Compound	Symmetry	Case	Theory	Remark	Result	experimental value
Ge3Si	P21/m	(100) surface, 13.7 Å film, hydrogen-capped	DFT-r2SCAN	-	surface energy γ relative to the bulk crystal and gas-phase H2 0.299 J m⁻²	-
MgNi3	P-4m2	-	DFT-PBEsol	-	bulk modulus 155 GPa	-
Co2Sc	P63/mmc	(10-10) slab, 12.4 Å film	DFT-HSE06	-	theoretical band gap 0.00 eV	bulk Co2Sc (MgCu2 type, Fd-3m): band gap 0 eV (a metal, no gap)
TiHf2N2O3	Amm2	neutral O monovacancy (V_{O}) (site 1 of 4), 48-atom cell, from the pure elements	DFT-HSE06	doubtful: it includes the strain energy of another functional's geometry	formation enthalpy 6.34 eV	-
LaRhAl11	P-1	-	DFT-r2SCAN	-	lattice parameter along the a axis 5.153 Å; lattice parameter b 6.848 Å; length of lattice vector c 7.241 Å	-
NbRhSe2Te2	Pm	nanosheet, 1 layer	DFT (LDA)	-	theoretical Eg (direct) 0.368 eV	-
ordered Sc0.625Al0.375N	P4mm	-	DFT-PBEsol	-	formation energy -1.70 eV per atom	-
Pd6Fe2V	Fmmm	(001) slab, 11.5 Å film	DFT-r2SCAN	doubtful	surface energy 1.81 J m⁻²	-
FeSrO2Cl	C2/m	(110) slab, 10.8 Å film	r2SCAN+rVV10	not the ground state	net magnetization 1.00 Bohr magnetons per atom	-
tetragonal yttrium disilicide	-	Sn atom occupying an Y lattice site (Sn_{Y}), 1 in 10	DFT-HSE06	-	average DOS within approximately ±0.4 eV of the Fermi level 0.362 states/eV per atom	-
α-cristobalite GeO2	P41212	neutral H interstitial, 24-atom cell	DFT-r2SCAN	-	theoretical largest gap near EF 3.645 eV; theoretical energy gap between occupied and unoccupied states 0.000 eV	undoped GeO2 (rutile, P42/mnm): band gap 4.6 eV
Ge6Si5C	Pm	Bi atom occupying a Ge lattice site (Bi_{Ge}) (site 2 of 6), 1 in 12	SG4	doubtful: it includes the strain energy of another functional's geometry	substitution energy 1.48 eV	-
HfZr3Se6Te2	P3m1	P substituting for Se (site 2 of 6), 1 in 18	DFT-r2SCAN	doubtful: it includes the strain energy of another functional's geometry	substitution energy 1.58 eV	-
InPt2Sr2	C2/c	(100) slab, 19.9 Å film	MACE-MPA-0 (machine-learned potential)	-	surface energy 0.67 J m⁻²	-
beta-zirconium monosilicide	-	Cd atom occupying a Zr lattice site (Cd_{Zr}), 25% Cd	DFT-r2SCAN	-	lattice parameter along the a axis 3.952 Å; lattice parameter b 9.936 Å; length of lattice vector c 3.682 Å; volume change per atom 2.483 %	-
L21 InCu2Gd	-	-	N12	-	net magnetization 1.74 Bohr magnetons per atom	-